Relaxed structures from a DFT study of MoOCl4 adsorbed on Mo(321) precovered with 5.4 Si per nm²

They can include metastable forms and reference structures, such as a clean host or a free molecule. Learned potentials proposed many of the starting structures, and made any amorphous part.

A slab (Cl4Mo67OSi6), relaxed in rev-vdW-DF2 with the first 30 atoms held:
78
Lattice="9.9571 0 0 -1.9914 11.1768 0 0 0 27.5" pbc="T T F"
Mo 0 0 6
Mo 7.966 1.863 6
Mo 5.974 3.726 6
Mo 3.983 5.588 6
Mo 1.991 7.451 6
Mo 0 9.314 6
Mo 2.987 0.532 6.841
Mo 0.996 2.395 6.841
Mo 8.961 4.258 6.841
Mo 6.97 6.121 6.841
Mo 4.978 7.983 6.841
Mo 2.987 9.846 6.841
Mo 5.974 1.065 7.683
Mo 3.983 2.927 7.683
Mo 1.991 4.79 7.683
Mo 0 6.653 7.683
Mo 7.966 8.516 7.683
Mo 5.974 10.379 7.683
Mo 8.961 1.597 8.525
Mo 6.97 3.46 8.525
Mo 4.978 5.322 8.525
Mo 2.987 7.185 8.525
Mo 0.996 9.048 8.525
Mo -0.996 10.911 8.525
Mo 3.983 0.266 9.366
Mo 1.991 2.129 9.366
Mo 0 3.992 9.366
Mo 7.966 5.854 9.366
Mo 5.974 7.717 9.366
Mo 3.983 9.58 9.366
Mo 6.971 0.791 10.172
Mo 4.982 2.655 10.185
Mo 2.989 4.506 10.18
Mo 0.994 6.388 10.178
Mo -0.992 8.258 10.203
Mo 6.971 10.113 10.179
Mo 0.043 1.328 11.068
Mo 8.025 3.199 11.069
Mo 6.031 5.048 11.065
Mo 4.052 6.904 11.054
Mo 2.042 8.767 11.051
Mo 0.039 10.665 11.084
Mo 1.03 3.659 11.925
Mo -0.952 5.563 11.9
Mo 7.02 7.412 11.915
Mo 5.016 9.279 11.904
Mo 3.012 11.157 11.929
Mo 2.999 1.801 11.986
Mo 7.957 0.562 12.635
Mo 5.943 2.394 12.636
Mo 3.987 4.244 12.641
Mo 1.972 6.102 12.612
Mo 0.004 8.007 12.698
Mo 7.96 9.882 12.661
Mo 8.981 2.926 13.563
Mo 7.035 4.78 13.611
Mo 5.02 6.601 13.617
Mo 3.049 8.364 13.564
Mo 1.041 10.287 13.618
Mo 1.066 1.004 13.878
Mo 2.021 3.581 14.334
Mo 0.058 5.408 14.313
Mo 8.043 7.217 14.314
Mo 6.014 9.054 14.291
Mo 4.004 10.878 14.314
Mo 4.112 1.732 14.619
Si 6.904 2.164 14.944
Si 8.621 0.264 15.043
Si 4.905 4.166 14.974
Si 2.812 5.991 14.997
Si 0.974 7.768 15.093
Si -1.307 9.683 15.092
O 2.158 10.967 15.255
Cl 1.043 2.199 16.125
Mo 2.336 0.025 16.175
Cl 1.197 8.908 17.06
Cl 3.982 1.742 17.176
Cl -1.042 11.028 18.076

A slab (Cl4Mo67OSi6), relaxed in rev-vdW-DF2 with the first 30 atoms held:
78
Lattice="9.9571 0 0 -1.9914 11.1768 0 0 0 27.5" pbc="T T F"
Mo 0 0 6
Mo 7.966 1.863 6
Mo 5.974 3.726 6
Mo 3.983 5.588 6
Mo 1.991 7.451 6
Mo 0 9.314 6
Mo 2.987 0.532 6.841
Mo 0.996 2.395 6.841
Mo 8.961 4.258 6.841
Mo 6.97 6.121 6.841
Mo 4.978 7.983 6.841
Mo 2.987 9.846 6.841
Mo 5.974 1.065 7.683
Mo 3.983 2.927 7.683
Mo 1.991 4.79 7.683
Mo 0 6.653 7.683
Mo 7.966 8.516 7.683
Mo 5.974 10.379 7.683
Mo 8.961 1.597 8.525
Mo 6.97 3.46 8.525
Mo 4.978 5.322 8.525
Mo 2.987 7.185 8.525
Mo 0.996 9.048 8.525
Mo -0.996 10.911 8.525
Mo 3.983 0.266 9.366
Mo 1.991 2.129 9.366
Mo 0 3.992 9.366
Mo 7.966 5.854 9.366
Mo 5.974 7.717 9.366
Mo 3.983 9.58 9.366
Mo 6.971 0.796 10.196
Mo 4.98 2.664 10.182
Mo 2.991 4.525 10.194
Mo 0.984 6.38 10.171
Mo -1.002 8.248 10.192
Mo 6.976 10.109 10.196
Mo 2.032 8.781 11.036
Mo 0.057 1.324 11.077
Mo 8.029 3.178 11.085
Mo 6.033 5.05 11.056
Mo 4.03 6.922 11.064
Mo 0.055 10.649 11.069
Mo 3.038 1.835 11.901
Mo 1.027 3.669 11.913
Mo -0.965 5.556 11.918
Mo 6.997 7.429 11.942
Mo 5.002 9.277 11.916
Mo 3.026 11.129 11.939
Mo 5.96 2.421 12.626
Mo 1.958 6.146 12.603
Mo 0.006 8.007 12.628
Mo 7.95 0.495 12.691
Mo 3.975 4.27 12.703
Mo 7.951 9.848 12.672
Mo 1.047 1.037 13.629
Mo 8.981 2.875 13.638
Mo 7.016 4.73 13.628
Mo 5.01 6.541 13.601
Mo 1.064 10.378 13.587
Mo 3.019 8.468 13.689
Mo 4.069 1.672 14.329
Mo 2.049 3.468 14.28
Mo 0.091 5.403 14.291
Mo 8.027 7.225 14.352
Mo 5.863 9.008 14.421
Mo 3.966 11.091 14.378
Si 8.973 0.2 14.979
Si 6.76 2.348 15.035
Si 2.774 5.913 14.951
Si -0.954 9.659 14.955
Si 4.924 4.099 15.145
Si 0.825 7.823 15.065
O 4.037 9.327 15.419
Mo 4.173 7.486 16.241
Cl 6.727 7.596 16.422
Cl 1.807 8.031 17.104
Cl 4.712 5.072 17.206
Cl 4.568 8.156 18.483

A slab (Cl4Mo67OSi6), relaxed in rev-vdW-DF2 with the first 30 atoms held:
78
Lattice="9.9571 0 0 -1.9914 11.1768 0 0 0 27.5" pbc="T T F"
Mo 0 0 6
Mo 7.966 1.863 6
Mo 5.974 3.726 6
Mo 3.983 5.588 6
Mo 1.991 7.451 6
Mo 0 9.314 6
Mo 2.987 0.532 6.841
Mo 0.996 2.395 6.841
Mo 8.961 4.258 6.841
Mo 6.97 6.121 6.841
Mo 4.978 7.983 6.841
Mo 2.987 9.846 6.841
Mo 5.974 1.065 7.683
Mo 3.983 2.927 7.683
Mo 1.991 4.79 7.683
Mo 0 6.653 7.683
Mo 7.966 8.516 7.683
Mo 5.974 10.379 7.683
Mo 8.961 1.597 8.525
Mo 6.97 3.46 8.525
Mo 4.978 5.322 8.525
Mo 2.987 7.185 8.525
Mo 0.996 9.048 8.525
Mo -0.996 10.911 8.525
Mo 3.983 0.266 9.366
Mo 1.991 2.129 9.366
Mo 0 3.992 9.366
Mo 7.966 5.854 9.366
Mo 5.974 7.717 9.366
Mo 3.983 9.58 9.366
Mo 6.976 0.798 10.215
Mo 4.978 2.666 10.182
Mo 2.992 4.528 10.175
Mo 0.999 6.387 10.175
Mo -0.998 8.245 10.167
Mo 6.96 10.12 10.193
Mo 0.04 1.319 11.077
Mo 8.02 3.183 11.09
Mo 6.029 5.051 11.073
Mo 4.051 6.919 11.066
Mo 2.06 8.777 11.062
Mo 0.059 10.637 11.058
Mo 3.016 1.836 11.876
Mo 1.043 3.687 11.908
Mo -0.961 5.548 11.91
Mo 7.004 7.416 11.919
Mo 3.02 11.155 11.915
Mo 5.007 9.316 11.969
Mo 3.968 4.267 12.643
Mo 1.969 6.128 12.635
Mo -0.019 7.987 12.628
Mo 7.957 9.844 12.612
Mo 5.94 2.381 12.66
Mo 7.95 0.536 12.8
Mo 1.062 1.038 13.589
Mo 9.002 2.919 13.62
Mo 7.007 4.774 13.638
Mo 5.005 6.621 13.624
Mo 2.989 8.466 13.572
Mo 1.017 10.335 13.551
Mo 4.034 1.695 14.328
Mo 2.06 3.501 14.305
Mo 0.083 5.338 14.299
Mo 8.058 7.226 14.3
Mo 6.109 9.066 14.363
Mo 3.957 10.959 14.493
Si 6.829 2.335 14.992
Si 4.85 4.138 15.011
Si 2.85 5.954 15.003
Si 0.848 7.812 14.999
Si -1.11 9.709 14.991
Si 9.117 0.299 15.075
Cl 4.761 9.518 16.434
Cl 4.402 0.555 16.524
O 8.622 0.653 16.689
Mo 6.856 0.889 17.113
Cl 6.935 3.034 18.026
Cl 6.107 0.11 19.16

A slab (Cl4Mo67OSi6), relaxed in rev-vdW-DF2 with the first 30 atoms held:
78
Lattice="9.9571 0 0 -1.9914 11.1768 0 0 0 27.5" pbc="T T F"
Mo 0 0 6
Mo 7.966 1.863 6
Mo 5.974 3.726 6
Mo 3.983 5.588 6
Mo 1.991 7.451 6
Mo 0 9.314 6
Mo 2.987 0.532 6.841
Mo 0.996 2.395 6.841
Mo 8.961 4.258 6.841
Mo 6.97 6.121 6.841
Mo 4.978 7.983 6.841
Mo 2.987 9.846 6.841
Mo 5.974 1.065 7.683
Mo 3.983 2.927 7.683
Mo 1.991 4.79 7.683
Mo 0 6.653 7.683
Mo 7.966 8.516 7.683
Mo 5.974 10.379 7.683
Mo 8.961 1.597 8.525
Mo 6.97 3.46 8.525
Mo 4.978 5.322 8.525
Mo 2.987 7.185 8.525
Mo 0.996 9.048 8.525
Mo -0.996 10.911 8.525
Mo 3.983 0.266 9.366
Mo 1.991 2.129 9.366
Mo 0 3.992 9.366
Mo 7.966 5.854 9.366
Mo 5.974 7.717 9.366
Mo 3.983 9.58 9.366
Mo 6.975 0.809 10.198
Mo 4.966 2.661 10.182
Mo 2.976 4.516 10.196
Mo 0.995 6.38 10.201
Mo -0.987 8.243 10.193
Mo 6.973 10.125 10.173
Mo 6.012 5.051 11.041
Mo 0.056 1.323 11.056
Mo 8.011 3.196 11.061
Mo 4.019 6.906 11.061
Mo 2.044 8.769 11.07
Mo 0.064 10.63 11.081
Mo 3.019 1.837 11.929
Mo -0.984 5.555 11.94
Mo 7.002 7.416 11.868
Mo 5.037 9.296 11.873
Mo 3.019 11.136 11.906
Mo 1.013 3.718 11.967
Mo 5.949 2.424 12.648
Mo 7.965 9.844 12.62
Mo 7.966 0.54 12.709
Mo 3.97 4.275 12.679
Mo 1.964 6.115 12.687
Mo -0.007 7.946 12.715
Mo 5.056 6.699 13.516
Mo 1.046 1.015 13.621
Mo 8.967 2.847 13.593
Mo 6.99 4.759 13.618
Mo 3.057 8.487 13.594
Mo 1.027 10.321 13.634
Mo 4.058 1.645 14.315
Mo 7.965 7.344 14.331
Mo 6.067 9.109 14.309
Mo 4.032 10.846 14.269
Mo 1.983 3.48 14.396
Mo -0.149 5.302 14.57
Si 3.103 5.878 14.937
Si 6.743 1.984 14.986
Si 1.121 7.641 14.98
Si -1.163 9.778 15.018
Si 8.961 0.313 15.088
Si 4.748 3.963 15.073
O 6.242 4.549 15.663
Mo 8.103 3.764 16.108
Cl 8.44 6.281 16.514
Cl 0.74 3.955 16.555
Cl 8.816 1.357 17.052
Cl 7.645 3.824 18.437

A slab (Cl4Mo67OSi6), relaxed in rev-vdW-DF2 with the first 30 atoms held:
78
Lattice="9.9571 0 0 -1.9914 11.1768 0 0 0 27.5" pbc="T T F"
Mo 0 0 6
Mo 7.966 1.863 6
Mo 5.974 3.726 6
Mo 3.983 5.588 6
Mo 1.991 7.451 6
Mo 0 9.314 6
Mo 2.987 0.532 6.841
Mo 0.996 2.395 6.841
Mo 8.961 4.258 6.841
Mo 6.97 6.121 6.841
Mo 4.978 7.983 6.841
Mo 2.987 9.846 6.841
Mo 5.974 1.065 7.683
Mo 3.983 2.927 7.683
Mo 1.991 4.79 7.683
Mo 0 6.653 7.683
Mo 7.966 8.516 7.683
Mo 5.974 10.379 7.683
Mo 8.961 1.597 8.525
Mo 6.97 3.46 8.525
Mo 4.978 5.322 8.525
Mo 2.987 7.185 8.525
Mo 0.996 9.048 8.525
Mo -0.996 10.911 8.525
Mo 3.983 0.266 9.366
Mo 1.991 2.129 9.366
Mo 0 3.992 9.366
Mo 7.966 5.854 9.366
Mo 5.974 7.717 9.366
Mo 3.983 9.58 9.366
Mo 6.975 0.799 10.194
Mo 4.976 2.66 10.175
Mo 2.987 4.518 10.175
Mo 0.994 6.381 10.196
Mo -0.991 8.235 10.19
Mo 6.971 10.118 10.18
Mo 0.054 1.319 11.061
Mo 8.021 3.196 11.068
Mo 6.021 5.056 11.056
Mo 4.031 6.92 11.06
Mo 2.05 8.774 11.07
Mo 0.069 10.634 11.068
Mo 3.026 1.833 11.918
Mo 1.024 3.694 11.944
Mo 6.985 7.401 11.893
Mo 5.029 9.279 11.899
Mo 3.034 11.139 11.925
Mo -0.978 5.533 11.99
Mo 5.97 2.422 12.628
Mo 3.966 4.286 12.628
Mo 7.953 9.829 12.622
Mo 7.971 0.562 12.707
Mo 1.96 6.12 12.662
Mo -0.017 7.983 12.665
Mo 1.058 0.926 13.595
Mo 5.023 6.601 13.618
Mo 3.074 8.497 13.602
Mo 1.043 10.329 13.625
Mo 9.021 2.841 13.66
Mo 6.969 4.69 13.68
Mo 4.029 1.683 14.309
Mo 7.945 7.325 14.344
Mo 6.036 9.101 14.307
Mo 4.056 10.955 14.288
Mo 2.004 3.453 14.354
Mo -0.062 5.438 14.468
Si 4.734 4.109 15.048
Si 2.913 5.907 14.979
Si 1.065 7.769 14.96
Si -1.166 9.731 15.018
Si 8.934 0.269 15.068
Si 6.641 2.311 15.056
O 0.198 3.563 15.336
Mo 8.334 3.66 16.293
Cl 8.331 6.137 16.446
Cl 8.858 1.302 17.062
Cl 6.416 3.766 17.724
Cl -0.261 4.07 18.224
